{"formula": "monoclinic Ni2CoFe2Mn", "sg": "P2/m", "xc": "PET-OMat-S (machine-learned potential)", "cell volume per atom [Å³ per atom]": 11.7}